Computed values

formula	space group	case	theory	remark	result
As substituting for one Zr atom at a depth of 4.3 Å in Si-terminated ZrSi2(021)	-	axes c < a < b	RPBE on rescaled rev-vdW-DF2 geometries	the same calculation in rev-vdW-DF2 missed its lab check on pure metals; reference state: metastable, as a structure with a displaced host atom lies lower	segregation energy E_seg with respect to the same type of site at a depth of 4.6 Å (negative if this site is favoured) 0.21 eV
Co in place of one Ru atom 0.3 Å below the Ru(10-11) surface	-	-	BEEF-vdW on rescaled rev-vdW-DF2 geometries	the same calculation in rev-vdW-DF2 missed its lab check on pure metals; reference state: a lower magnetic state may have been missed	segregation energy E_seg with respect to the same type of site at a depth of 4.4 Å (negative if this site is favoured) -0.32 eV
S in place of one Si atom 0.4 Å below the Sc-terminated ScSi(010) surface	-	axes c < a < b, S relaxes off the site	rev-vdW-DF2	this method missed its lab check on pure metals; reference state: run without spin, though it may be magnetic	segregation energy E_seg with respect to the same type of site at a depth of 5.4 Å (negative if this site is favoured) -1.17 eV
cubic tungsten (W)	Im-3m, No. 229	Ta substituting for W at the (112) coherent twin boundary	r²SCAN	not checked against measurements	segregation energy at the site closest to the fault plane (negative = bound) -0.005 eV